compound  space group  case  method  result  measured
Al$_3$In$_2$P$_4$Sb  #160  +2% biaxial strain in the (11-20) plane, other dimensions held  PET-OMat-S (machine-learned potential)  lowest optical-branch frequency at the BZ center (negative for an imaginary mode) 41.51 cm-1  -
ZnSrP  #12  -  PBEsol  lowest optical-branch frequency at the BZ center (negative for an imaginary mode) 102.4 cm-1  -
Ga$_3$InN$_3$As  #156  -  SevenNet-l3i5 (machine-learned potential)  lowest optical-branch frequency at the BZ center (negative for an imaginary mode) 49.58 cm-1  -
TaCo2As2  P-3m1  -  r²SCAN  lowest optical-branch frequency at the BZ center (negative for an imaginary mode) 118.4 cm-1  -
TlRb$_2$I$_3$  #71  -1.5% biaxial strain in the (001) plane  PET-OMat-S (machine-learned potential)  lowest optical-branch frequency at the BZ center (negative for an imaginary mode) 26.34 cm-1  -
CaBaF$_4$  #141  -  PBEsol  lowest optical-branch frequency at the BZ center (negative for an imaginary mode) 50.72 cm-1; average ε$_∞$ 2.400; mean long-wavelength refractive index 1.549; birefringence n$_∥$ − n$_⊥$ relative to the optic axis -0.008  -
In$_3$Pd  #63  -  PET-OMat-S (machine-learned potential)  lowest optical-branch frequency at the BZ center (negative for an imaginary mode) 29.58 cm-1  -
SnSiO$_4$  #82  at 7.5 GPa  r²SCAN  lowest optical-branch frequency at the BZ center (negative for an imaginary mode) 124.4 cm-1; average lattice thermal conductivity at 300 K 4.030 W/m-K; κ$_L$ (⊥ c, 300 K) 3.570 W/m-K; lattice thermal conductivity parallel to c (300 K) 4.951 W/m-K; mean κ$_{lat}$ of the monoisotopic crystal at T = 300 K 4.057 W/m-K  -
RhIrBaC$_2$  #119  -  PET-OMat-S (machine-learned potential)  lowest optical-branch frequency at the BZ center (negative for an imaginary mode) 47.28 cm-1  -
Ti$_2$Nb$_2$GeSi  #99  -  HSE06  lowest optical-branch frequency at the BZ center (negative for an imaginary mode) 93.71 cm-1  -
cubic antiperovskite Na$_3$OI  -  -  PBEsol  lowest optical-branch frequency at the BZ center (negative for an imaginary mode) 100.3 cm-1; average lattice thermal conductivity at 300 K 2.107 W/m-K; mean κ$_{lat}$ of the monoisotopic crystal at T = 300 K 2.108 W/m-K  -
MoHfVC$_3$  #164  -  PBEsol  lowest optical-branch frequency at the BZ center (negative for an imaginary mode) 86.38 cm-1  -
La2MgZnN  P4/mmm  -  LDA  lowest optical-branch frequency at the BZ center (negative for an imaginary mode) 43.10 cm-1  -
Ag$_2$SrSiS$_3$Se  #1  -  PET-OMAD-S (machine-learned potential)  lowest optical-branch frequency at the BZ center (negative for an imaginary mode) 49.83 cm-1  -
RbBrF$_2$  #166  -2.25% biaxial strain in the (0001) plane  SevenNet-l3i5 (machine-learned potential)  lowest optical-branch frequency at the BZ center (negative for an imaginary mode) 57.28 cm-1  -
ZnTe  -  +1.5% shear strain between [001] and [110]  r²SCAN  lowest optical-branch frequency at the BZ center (negative for an imaginary mode) 174.7 cm-1; average ε$_∞$ 7.853; mean long-wavelength refractive index 2.802  unstrained ZnTe (F-43m): electronic permittivity = 7.28 (300 K), refractive index = 2.98 (visible)